Calculated properties

## Sc3SbS3 (space group Cm)
DFT-PBEsol results
remark: without LO-TO splitting
top zone-centre optical mode: 399 1/cm

## SnZrCl6 (tin zirconium chloride) (space group R-3), uniaxial ε_[0001] = +1.6%, ε⊥ = 0
DFT (r2SCAN) results
remark: without LO-TO splitting
top zone-centre optical mode: 322 1/cm

## HfAu intermetallic (space group P4/nmm)
DFT-PBEsol results
remark: without LO-TO splitting
top zone-centre optical mode: 162 1/cm

## IrPdO2 (iridium palladium oxide) (space group R-3m)
DFT-PBEsol results
remark: without LO-TO splitting
top zone-centre optical mode: 674 1/cm

## KAuSe2O8 (space group P-1)
DFT (r2SCAN) results
remark: without LO-TO splitting
top zone-centre optical mode: 985 1/cm

## SrMg2Bi2 intermetallic (space group P-3m1)
hybrid DFT (HSE06) results
remark: without LO-TO splitting
top zone-centre optical mode: 231 1/cm

## Hf2Sn (space group Cmmm), -1% biaxial strain in the (100) plane
DFT (r2SCAN) results
remark: without LO-TO splitting
top zone-centre optical mode: 180 1/cm

## BiSbAlS4Cl (space group Cm), lattice fixed to that of BiSbAlS4Br
HSE06+D3(BJ) results
remark: without LO-TO splitting
top zone-centre optical mode: 369 1/cm